First-principles data

rev-vdW-DF2 predicts that Ru4Al13 in C2/m (remark: not checked against measurements) has a ΔGf(200 °C), harmonic approximation of -0.488 eV per atom, a ΔGf(300 °C), harmonic approximation of -0.485 eV per atom and a ΔGf(400 °C), harmonic approximation of -0.482 eV per atom.
r2SCAN+rVV10//rev-vdW-DF2 predicts that orthorhombic Nb₃Cl₇ in Cmce (remark: not checked against measurements) has a harmonic formation free energy at 200 °C relative to solid Nb and gaseous Cl₂ at 1 bar of -1.296 eV per atom, a harmonic formation free energy at 300 °C relative to solid Nb and gaseous Cl₂ at 1 bar of -1.237 eV per atom and a harmonic formation free energy at 400 °C relative to solid Nb and gaseous Cl₂ at 1 bar of -1.178 eV per atom.
r2SCAN+rVV10//rev-vdW-DF2 gives monoclinic aluminum tribromide in P2₁/c (remark: not checked against measurements) a harmonic formation free energy at 200 °C relative to solid Al and gaseous Br₂ at 1 bar of -1.172 eV per atom, a harmonic formation free energy at 300 °C relative to solid Al and gaseous Br₂ at 1 bar of -1.118 eV per atom and a harmonic formation free energy at 400 °C relative to solid Al and gaseous Br₂ at 1 bar of -1.065 eV per atom.
r2SCAN+rVV10//rev-vdW-DF2 gives C36 NbZn₂ (remark: not checked against measurements) a ΔGf(200 °C), harmonic approximation of -0.201 eV per atom, a ΔGf(300 °C), harmonic approximation of -0.192 eV per atom and a ΔGf(400 °C), harmonic approximation of -0.183 eV per atom.
r2SCAN+rVV10//rev-vdW-DF2 gives monoclinic niobium pentafluoride in C2/m (remark: not checked against measurements; has imaginary modes) a harmonic formation free energy at 200 °C relative to solid Nb and gaseous F₂ at 1 bar of -3.035 eV per atom, a harmonic formation free energy at 300 °C relative to solid Nb and gaseous F₂ at 1 bar of -2.972 eV per atom and a harmonic formation free energy at 400 °C relative to solid Nb and gaseous F₂ at 1 bar of -2.910 eV per atom.
RPBE//rev-vdW-DF2 predicts that monoclinic tantalum pentafluoride in C2/m (remark: not checked against measurements; has imaginary modes) has a harmonic formation free energy at 200 °C relative to solid Ta and gaseous F₂ at 1 bar of -2.809 eV per atom, a harmonic formation free energy at 300 °C relative to solid Ta and gaseous F₂ at 1 bar of -2.746 eV per atom and a harmonic formation free energy at 400 °C relative to solid Ta and gaseous F₂ at 1 bar of -2.683 eV per atom.
RPBE//rev-vdW-DF2 gives ζ-niobium(V) oxide (remark: not checked against measurements; has imaginary modes) a harmonic formation free energy at 200 °C relative to solid Nb and gaseous O₂ at 1 bar of -2.138 eV per atom, a harmonic formation free energy at 300 °C relative to solid Nb and gaseous O₂ at 1 bar of -2.073 eV per atom and a harmonic formation free energy at 400 °C relative to solid Nb and gaseous O₂ at 1 bar of -2.008 eV per atom.
RPBE//rev-vdW-DF2 predicts that monoclinic molybdenum tetraphosphide in C2/c (remark: not checked against measurements) has a free energy of formation from the elements (solid Mo + black phosphorus) at 200 °C, harmonic approximation of -0.316 eV per atom, a free energy of formation from the elements (solid Mo + black phosphorus) at 300 °C, harmonic approximation of -0.311 eV per atom and a free energy of formation from the elements (solid Mo + black phosphorus) at 400 °C, harmonic approximation of -0.305 eV per atom.